Computed values

| compound | case | functional | remark | result |
|---|---|---|---|---|
| amorphous Ga-Zn oxide (Ga:Zn = 2:1) | O atom (bonded to 1 Ga and 2 Zn; to 2 Ga and 2 Zn without the defect; 3.55 Å from the defect) at interstitial H (charge -1; as a hydroxyl; nearest metals Zn at 2.3 Å, Ga at 2.4 Å, Zn at 2.9 Å, Ga at 2.9 Å and Ga at 3.1 Å) | LAK on r2SCAN geometries | such values missed their lab check; a learned potential made the glass; metals trap two of the electrons; includes a lasting rearrangement of the glass | electric quadrupole coupling constant C_Q of the O-17 nucleus -3.91 MHz |
| amorphous In-Ga-Zn oxide (In:Ga:Zn = 3:2:1) | O atom (bonded to 3 In and 1 Ga; 2.71 Å from the defect) at an O vacancy with one H 6.8 Å away (charge +1; as H on metal; the missing O was bonded to 2 In, 1 Ga and 1 Zn; the metals nearest to the vacant site are Zn at 1.9 Å, In at 1.9 Å, Ga at 2.3 Å, In at 2.5 Å and In at 3.4 Å) | LAK on r2SCAN geometries | such values missed their lab check; a learned potential made the glass; includes a lasting rearrangement of the glass | electric quadrupole coupling constant C_Q of the O-17 nucleus -1.47 MHz |
| amorphous indium gallium zinc oxide with an atomic ratio of In:Ga:Zn = 2:1:3 | O atom (bonded to 3 In; to 4 In without the defect; 3.70 Å from the defect) at interstitial H (charge +1; as a hydroxyl; nearest metals Zn at 2.4 Å, Zn at 2.5 Å, In at 2.5 Å, Ga at 2.7 Å and In at 2.7 Å) | r2SCAN | such values missed their lab check; a learned potential made the glass; includes a lasting rearrangement of the glass | electric quadrupole coupling constant C_Q of the O-17 nucleus 4.60 MHz; EFG asymmetry parameter η 0.78 |
| amorphous indium gallium zinc oxide with an atomic ratio of In:Ga:Zn = 5:1:3 | O atom (bonded to 2 In and 1 Zn; 2.89 Å from the defect) at an O vacancy with one H 2.5 Å away (charge -1; as H on metal; the missing O was bonded to 3 In and 1 Zn; the metals nearest to the vacant site are In at 1.6 Å, In at 1.8 Å, Zn at 2.7 Å, In at 2.7 Å and In at 3.3 Å) | LAK on r2SCAN geometries | such values missed their lab check; a learned potential made the glass; metals trap two of the electrons, and in HSE06 such forms are almost never as stable as charge +1 | electric quadrupole coupling constant C_Q of the O-17 nucleus 4.80 MHz |
| amorphous oxide of In and Ga in the atomic ratio 2:1 | O atom (bonded to 3 In and 1 Ga; 2.08 Å from the defect) at an O vacancy holding two H (charge +2; as one H on metal and a hydroxyl; the missing O was bonded to 1 In and 2 Ga; nearest metals Ga at 2.0 Å, Ga at 2.1 Å, In at 2.4 Å, In at 3.0 Å and Ga at 3.7 Å) | r2SCAN | such values missed their lab check; a learned potential made the glass | electric quadrupole coupling constant C_Q of the O-17 nucleus -2.36 MHz; EFG asymmetry parameter η 0.10 |
| amorphous oxide of In and Ga in the atomic ratio 3:1 | O atom (bonded to 4 In; 2.64 Å from the defect) at an O vacancy holding one H (charge +1; as H on metal; the missing O was bonded to 4 In; nearest metals In at 2.0 Å, In at 2.2 Å, In at 2.4 Å, In at 2.6 Å and In at 3.3 Å) | LAK on r2SCAN geometries | such values missed their lab check; a learned potential made the glass | electric quadrupole coupling constant C_Q of the O-17 nucleus 1.22 MHz |
| amorphous oxide of Ga and Zn in the atomic ratio 5:1 | O atom (bonded to 2 Ga and 1 Zn at 1.92 to 1.96 Å), no defects, quench #4 | r2SCAN | such values missed their lab check; a learned potential made the glass; the sign means little, as η is near 1 | electric quadrupole coupling constant C_Q of the O-17 nucleus -3.49 MHz; EFG asymmetry parameter η 0.99 |
| amorphous oxide of Ga and Zn in the atomic ratio 1:2 | O atom (bonded to 2 Ga and 2 Zn at 1.92 to 2.07 Å), no defects, quench #7 | HSE06 on r2SCAN geometries | such values missed their lab check; a learned potential made the glass | electric quadrupole coupling constant C_Q of the O-17 nucleus -2.77 MHz |
| amorphous oxide of In and Zn in the atomic ratio 1:3 | O atom (bonded to 1 In and 3 Zn; 3.72 Å from the defect) at interstitial H (charge -1; as a hydroxyl; nearest metals Zn at 2.3 Å, Zn at 2.4 Å, Zn at 2.5 Å, Zn at 2.5 Å and Zn at 2.5 Å) | r2SCAN | such values missed their lab check; a learned potential made the glass; it may ionize in a larger cell; metals trap two of the electrons, and in HSE06 such forms are almost never as stable as charge +1 | electric quadrupole coupling constant C_Q of the O-17 nucleus 2.81 MHz; EFG asymmetry parameter η 0.52 |
| amorphous oxide of Ga and Zn in the atomic ratio 1:1 | O atom (bonded to 2 Ga and 1 Zn; 3.85 Å from the defect) at interstitial H (charge +1; as a hydroxyl; nearest metals Ga at 2.4 Å, Ga at 2.5 Å, Ga at 2.6 Å, Zn at 2.9 Å and Zn at 3.1 Å) | LAK on r2SCAN geometries | such values missed their lab check; a learned potential made the glass; includes a lasting rearrangement of the glass | electric quadrupole coupling constant C_Q of the O-17 nucleus 4.55 MHz |
| amorphous oxide of In and Zn in the atomic ratio 5:1 | O atom (bonded to 3 In and 1 Zn at 2.11 to 2.39 Å), no defects, quench #5 | HSE06 on r2SCAN geometries | such values missed their lab check; a learned potential made the glass | electric quadrupole coupling constant C_Q of the O-17 nucleus -3.09 MHz |
| amorphous indium gallium zinc oxide with an atomic ratio of In:Ga:Zn = 10:1:1 | O atom (bonded to 3 In; 2.86 Å from the defect) at interstitial H (charge -1; as H on metal; nearest metals Zn at 1.9 Å, Ga at 2.0 Å, In at 2.1 Å, In at 3.1 Å and In at 3.1 Å) | r2SCAN | such values missed their lab check; a learned potential made the glass; usually not the lowest form at this charge | electric quadrupole coupling constant C_Q of the O-17 nucleus 5.42 MHz; EFG asymmetry parameter η 0.23 |